Computed values

underdense amorphous InGaZnO4 of density 5.24 g/cm³, O atom (of a hydroxyl; neighbours Zn at 2.12 Å (which has 4 O), In at 2.29 Å (5 O), In at 2.60 Å (6 O); H at 0.986 Å; 0.99 Å from the defect) at interstitial H (charge +1; as a hydroxyl; nearest metals Zn at 2.6 Å, Zn at 2.6 Å, In at 2.8 Å, In at 2.9 Å and Ga at 3.2 Å), spectrum broadened by 1 eV, photon energies calibrated using the experimental ZnO peak; r²SCAN with half a core hole (remark: not checked against measurements; a learned potential made the glass); peak cross-section of the O K-edge absorption (1st of 3 peaks) 0.76 Mb; peak cross-section of the O K-edge absorption (2nd of 3 peaks) 0.90 Mb; peak cross-section of the O K-edge absorption (3rd of 3 peaks) 1.45 Mb